B3LYP-D4/C-PCM gives the first intermediate in the aqueous oxidation of the Ge-Ge bond of Ge(OH)2F-GeH3 (a cluster model of germanium) by peracetic acid (3 further explicit waters, etchant at 1 mol/L, multistep oxidation; at this point: adduct) a Ge-Ge distance (bond to the leaving group) of 2.436 Å.